Relaxed structures from a DFT study of HCl adsorbed on Al-terminated D023-ZrAl3(110)

They can include metastable forms and reference structures, such as a clean host or a free molecule. Learned potentials proposed many of the starting structures, and made any amorphous part.

A slab (Al66ClHZr18), relaxed in rev-vdW-DF2 with the first 48 atoms held:
86
Lattice="12.1265 0 0 -0.2084 12.1247 0 0 0 25" pbc="T T F"
Al 6.063 0 6
Al 0.993 1.01 6
Al 8.05 2.021 6
Al 2.979 3.031 6
Al 10.036 4.042 6
Al 4.966 5.052 6
Al -0.104 6.062 6
Al 6.952 7.073 6
Al 1.882 8.083 6
Al 8.938 9.094 6
Al 3.869 10.104 6
Al 10.925 11.114 6
Al 3.529 0.505 7.417
Zr 10.662 1.439 7.417
Zr 5.437 2.602 7.417
Al 0.444 3.537 7.417
Al 7.502 4.546 7.417
Zr 2.508 5.481 7.417
Zr 9.41 6.644 7.417
Al 4.416 7.579 7.417
Al 11.474 8.588 7.417
Zr 6.481 9.523 7.417
Zr 1.256 10.685 7.417
Al 8.389 11.62 7.417
Al 6.063 0 8.834
Al 0.993 1.01 8.834
Al 8.05 2.021 8.834
Al 2.979 3.031 8.834
Al 10.036 4.042 8.834
Al 4.966 5.052 8.834
Al -0.104 6.062 8.834
Al 6.952 7.073 8.834
Al 1.882 8.083 8.834
Al 8.938 9.094 8.834
Al 3.869 10.104 8.834
Al 10.925 11.114 8.834
Zr 3.451 0.581 10.25
Al 10.584 1.516 10.25
Al 5.515 2.525 10.25
Zr 0.522 3.46 10.25
Zr 7.423 4.623 10.25
Al 2.43 5.558 10.25
Al 9.488 6.567 10.25
Zr 4.495 7.502 10.25
Zr 11.396 8.665 10.25
Al 6.403 9.599 10.25
Al 1.334 10.608 10.25
Zr 8.467 11.543 10.25
Al 6.063 0.001 11.586
Al 8.05 2.021 11.587
Al 10.035 4.04 11.582
Al -0.103 6.063 11.58
Al 1.882 8.083 11.588
Al 3.868 10.104 11.586
Al 1.006 1.024 11.722
Al 2.967 3.018 11.722
Al 4.979 5.065 11.72
Al 6.939 7.06 11.721
Al 8.951 9.106 11.718
Al 10.912 11.102 11.72
Zr 10.654 1.446 13.049
Zr 5.445 2.595 13.05
Zr 2.502 5.489 13.049
Zr 9.42 6.635 13.047
Zr 6.471 9.532 13.047
Zr 1.263 10.677 13.05
Al 3.465 0.567 13.419
Al 0.507 3.474 13.423
Al 7.439 4.611 13.421
Al 4.48 7.518 13.422
Al 11.41 8.649 13.419
Al 8.45 11.56 13.421
Al 6.062 0.001 14.238
Al 8.05 2.022 14.238
Al 10.034 4.04 14.232
Al -0.098 6.063 14.229
Al 1.881 8.083 14.239
Al 3.867 10.104 14.238
Al 1.002 1.019 14.544
Al 2.971 3.022 14.544
Al 4.975 5.062 14.543
Al 6.95 7.071 14.544
Al 8.938 9.1 14.537
Al 10.915 11.105 14.542
H 9.805 6.836 16.236
Cl 10.187 6.757 17.496

A slab (Al66ClHZr18), relaxed in rev-vdW-DF2 with the first 48 atoms held:
86
Lattice="12.1265 0 0 -0.2084 12.1247 0 0 0 25" pbc="T T F"
Al 6.063 0 6
Al 0.993 1.01 6
Al 8.05 2.021 6
Al 2.979 3.031 6
Al 10.036 4.042 6
Al 4.966 5.052 6
Al -0.104 6.062 6
Al 6.952 7.073 6
Al 1.882 8.083 6
Al 8.938 9.094 6
Al 3.869 10.104 6
Al 10.925 11.114 6
Al 3.529 0.505 7.417
Zr 10.662 1.439 7.417
Zr 5.437 2.602 7.417
Al 0.444 3.537 7.417
Al 7.502 4.546 7.417
Zr 2.508 5.481 7.417
Zr 9.41 6.644 7.417
Al 4.416 7.579 7.417
Al 11.474 8.588 7.417
Zr 6.481 9.523 7.417
Zr 1.256 10.685 7.417
Al 8.389 11.62 7.417
Al 6.063 0 8.834
Al 0.993 1.01 8.834
Al 8.05 2.021 8.834
Al 2.979 3.031 8.834
Al 10.036 4.042 8.834
Al 4.966 5.052 8.834
Al -0.104 6.062 8.834
Al 6.952 7.073 8.834
Al 1.882 8.083 8.834
Al 8.938 9.094 8.834
Al 3.869 10.104 8.834
Al 10.925 11.114 8.834
Zr 3.451 0.581 10.25
Al 10.584 1.516 10.25
Al 5.515 2.525 10.25
Zr 0.522 3.46 10.25
Zr 7.423 4.623 10.25
Al 2.43 5.558 10.25
Al 9.488 6.567 10.25
Zr 4.495 7.502 10.25
Zr 11.396 8.665 10.25
Al 6.403 9.599 10.25
Al 1.334 10.608 10.25
Zr 8.467 11.543 10.25
Al 6.063 -0.001 11.581
Al 8.051 2.021 11.582
Al 10.036 4.042 11.587
Al -0.105 6.063 11.586
Al 1.882 8.084 11.586
Al 3.869 10.104 11.588
Al 1.006 1.023 11.72
Al 2.967 3.019 11.719
Al 4.978 5.065 11.72
Al 6.939 7.06 11.72
Al 8.952 9.107 11.722
Al 10.912 11.101 11.722
Zr 10.655 1.447 13.049
Zr 5.446 2.592 13.046
Zr 2.499 5.491 13.048
Zr 9.417 6.636 13.05
Zr 6.473 9.529 13.049
Zr 1.264 10.678 13.05
Al 3.466 0.568 13.42
Al 0.506 3.477 13.421
Al 7.436 4.608 13.42
Al 4.478 7.516 13.422
Al 11.411 8.65 13.419
Al 8.453 11.558 13.424
Al 8.052 2.022 14.231
Al 10.035 4.042 14.239
Al -0.105 6.063 14.238
Al 1.882 8.084 14.238
Al 3.868 10.105 14.239
Al 5.854 12.12 14.23
Al 1.003 1.02 14.542
Al 2.975 3.03 14.539
Al 4.967 5.055 14.542
Al 6.943 7.063 14.543
Al 8.948 9.102 14.544
Al 10.917 11.105 14.544
H 5.418 2.406 16.242
Cl 5.575 2.139 17.524

A slab (Al66ClHZr18), relaxed in rev-vdW-DF2 with the first 48 atoms held:
86
Lattice="12.1265 0 0 -0.2084 12.1247 0 0 0 25" pbc="T T F"
Al 6.063 0 6
Al 0.993 1.01 6
Al 8.05 2.021 6
Al 2.979 3.031 6
Al 10.036 4.042 6
Al 4.966 5.052 6
Al -0.104 6.062 6
Al 6.952 7.073 6
Al 1.882 8.083 6
Al 8.938 9.094 6
Al 3.869 10.104 6
Al 10.925 11.114 6
Al 3.529 0.505 7.417
Zr 10.662 1.439 7.417
Zr 5.437 2.602 7.417
Al 0.444 3.537 7.417
Al 7.502 4.546 7.417
Zr 2.508 5.481 7.417
Zr 9.41 6.644 7.417
Al 4.416 7.579 7.417
Al 11.474 8.588 7.417
Zr 6.481 9.523 7.417
Zr 1.256 10.685 7.417
Al 8.389 11.62 7.417
Al 6.063 0 8.834
Al 0.993 1.01 8.834
Al 8.05 2.021 8.834
Al 2.979 3.031 8.834
Al 10.036 4.042 8.834
Al 4.966 5.052 8.834
Al -0.104 6.062 8.834
Al 6.952 7.073 8.834
Al 1.882 8.083 8.834
Al 8.938 9.094 8.834
Al 3.869 10.104 8.834
Al 10.925 11.114 8.834
Zr 3.451 0.581 10.25
Al 10.584 1.516 10.25
Al 5.515 2.525 10.25
Zr 0.522 3.46 10.25
Zr 7.423 4.623 10.25
Al 2.43 5.558 10.25
Al 9.488 6.567 10.25
Zr 4.495 7.502 10.25
Zr 11.396 8.665 10.25
Al 6.403 9.599 10.25
Al 1.334 10.608 10.25
Zr 8.467 11.543 10.25
Al 6.063 -0.001 11.582
Al 8.051 2.021 11.582
Al 10.036 4.042 11.587
Al -0.105 6.063 11.586
Al 1.882 8.084 11.586
Al 3.869 10.104 11.588
Al 1.006 1.023 11.72
Al 2.967 3.019 11.719
Al 4.978 5.065 11.72
Al 6.939 7.06 11.72
Al 8.952 9.107 11.722
Al 10.912 11.101 11.722
Zr 10.655 1.448 13.05
Zr 5.447 2.593 13.046
Zr 2.499 5.491 13.048
Zr 9.417 6.636 13.05
Zr 6.473 9.529 13.05
Zr 1.264 10.678 13.049
Al 3.466 0.568 13.419
Al 0.507 3.477 13.422
Al 7.437 4.608 13.42
Al 4.478 7.517 13.422
Al 11.411 8.65 13.419
Al 8.453 11.558 13.423
Al 8.052 2.022 14.231
Al 10.035 4.042 14.238
Al -0.105 6.063 14.238
Al 1.881 8.084 14.238
Al 3.868 10.105 14.239
Al 5.853 12.121 14.231
Al 1.003 1.02 14.542
Al 2.976 3.03 14.54
Al 4.967 5.056 14.541
Al 6.943 7.063 14.542
Al 8.948 9.102 14.544
Al 10.916 11.105 14.544
H 5.456 2.441 16.245
Cl 5.612 2.21 17.534

A slab (Al66ClHZr18), relaxed in rev-vdW-DF2 with the first 48 atoms held:
86
Lattice="12.1265 0 0 -0.2084 12.1247 0 0 0 25" pbc="T T F"
Al 6.063 0 6
Al 0.993 1.01 6
Al 8.05 2.021 6
Al 2.979 3.031 6
Al 10.036 4.042 6
Al 4.966 5.052 6
Al -0.104 6.062 6
Al 6.952 7.073 6
Al 1.882 8.083 6
Al 8.938 9.094 6
Al 3.869 10.104 6
Al 10.925 11.114 6
Al 3.529 0.505 7.417
Zr 10.662 1.439 7.417
Zr 5.437 2.602 7.417
Al 0.444 3.537 7.417
Al 7.502 4.546 7.417
Zr 2.508 5.481 7.417
Zr 9.41 6.644 7.417
Al 4.416 7.579 7.417
Al 11.474 8.588 7.417
Zr 6.481 9.523 7.417
Zr 1.256 10.685 7.417
Al 8.389 11.62 7.417
Al 6.063 0 8.834
Al 0.993 1.01 8.834
Al 8.05 2.021 8.834
Al 2.979 3.031 8.834
Al 10.036 4.042 8.834
Al 4.966 5.052 8.834
Al -0.104 6.062 8.834
Al 6.952 7.073 8.834
Al 1.882 8.083 8.834
Al 8.938 9.094 8.834
Al 3.869 10.104 8.834
Al 10.925 11.114 8.834
Zr 3.451 0.581 10.25
Al 10.584 1.516 10.25
Al 5.515 2.525 10.25
Zr 0.522 3.46 10.25
Zr 7.423 4.623 10.25
Al 2.43 5.558 10.25
Al 9.488 6.567 10.25
Zr 4.495 7.502 10.25
Zr 11.396 8.665 10.25
Al 6.403 9.599 10.25
Al 1.334 10.608 10.25
Zr 8.467 11.543 10.25
Al 6.063 0 11.587
Al 8.049 2.021 11.586
Al 10.035 4.042 11.586
Al -0.104 6.062 11.587
Al 1.882 8.082 11.582
Al 3.87 10.104 11.582
Al 1.006 1.024 11.719
Al 2.967 3.018 11.72
Al 4.979 5.065 11.722
Al 6.939 7.059 11.722
Al 8.951 9.106 11.72
Al 10.912 11.102 11.719
Zr 10.653 1.449 13.048
Zr 5.444 2.594 13.05
Zr 2.5 5.488 13.049
Zr 9.418 6.637 13.05
Zr 6.474 9.531 13.049
Zr 1.266 10.676 13.046
Al 3.464 0.566 13.42
Al 0.505 3.475 13.422
Al 7.438 4.608 13.419
Al 4.48 7.516 13.423
Al 11.411 8.651 13.42
Al 8.452 11.56 13.422
Al 6.062 0 14.239
Al 8.049 2.021 14.238
Al 10.036 4.042 14.238
Al -0.104 6.063 14.239
Al 1.881 8.08 14.231
Al 3.872 10.105 14.231
Al 0.995 1.014 14.54
Al 2.97 3.021 14.542
Al 4.975 5.06 14.544
Al 6.944 7.063 14.544
Al 8.948 9.103 14.542
Al 10.921 11.112 14.54
H 1.354 10.586 16.24
Cl 1.542 10.404 17.532

A slab (Al66ClHZr18), relaxed in rev-vdW-DF2 with the first 48 atoms held:
86
Lattice="12.1265 0 0 -0.2084 12.1247 0 0 0 25" pbc="T T F"
Al 6.063 0 6
Al 0.993 1.01 6
Al 8.05 2.021 6
Al 2.979 3.031 6
Al 10.036 4.042 6
Al 4.966 5.052 6
Al -0.104 6.062 6
Al 6.952 7.073 6
Al 1.882 8.083 6
Al 8.938 9.094 6
Al 3.869 10.104 6
Al 10.925 11.114 6
Al 3.529 0.505 7.417
Zr 10.662 1.439 7.417
Zr 5.437 2.602 7.417
Al 0.444 3.537 7.417
Al 7.502 4.546 7.417
Zr 2.508 5.481 7.417
Zr 9.41 6.644 7.417
Al 4.416 7.579 7.417
Al 11.474 8.588 7.417
Zr 6.481 9.523 7.417
Zr 1.256 10.685 7.417
Al 8.389 11.62 7.417
Al 6.063 0 8.834
Al 0.993 1.01 8.834
Al 8.05 2.021 8.834
Al 2.979 3.031 8.834
Al 10.036 4.042 8.834
Al 4.966 5.052 8.834
Al -0.104 6.062 8.834
Al 6.952 7.073 8.834
Al 1.882 8.083 8.834
Al 8.938 9.094 8.834
Al 3.869 10.104 8.834
Al 10.925 11.114 8.834
Zr 3.451 0.581 10.25
Al 10.584 1.516 10.25
Al 5.515 2.525 10.25
Zr 0.522 3.46 10.25
Zr 7.423 4.623 10.25
Al 2.43 5.558 10.25
Al 9.488 6.567 10.25
Zr 4.495 7.502 10.25
Zr 11.396 8.665 10.25
Al 6.403 9.599 10.25
Al 1.334 10.608 10.25
Zr 8.467 11.543 10.25
Al 6.063 0 11.588
Al 8.049 2.02 11.581
Al 10.036 4.043 11.583
Al -0.104 6.062 11.587
Al 1.883 8.082 11.586
Al 3.869 10.103 11.586
Al 1.006 1.023 11.72
Al 2.966 3.018 11.72
Al 4.979 5.065 11.722
Al 6.939 7.06 11.722
Al 8.951 9.106 11.72
Al 10.913 11.102 11.718
Zr 10.652 1.448 13.047
Zr 5.444 2.594 13.049
Zr 2.5 5.488 13.05
Zr 9.418 6.637 13.049
Zr 6.474 9.531 13.049
Zr 1.266 10.676 13.048
Al 3.465 0.565 13.423
Al 0.507 3.473 13.42
Al 7.438 4.609 13.423
Al 4.48 7.516 13.419
Al 11.413 8.648 13.421
Al 8.453 11.558 13.419
Al 6.064 0 14.239
Al 8.044 2.02 14.23
Al 10.037 4.043 14.232
Al -0.104 6.061 14.238
Al 1.883 8.082 14.238
Al 3.87 10.103 14.238
Al 0.995 1.012 14.543
Al 2.97 3.022 14.543
Al 4.974 5.061 14.544
Al 6.943 7.064 14.544
Al 8.948 9.103 14.541
Al 10.925 11.108 14.537
H 10.284 1.256 16.237
Cl 9.919 1.327 17.502
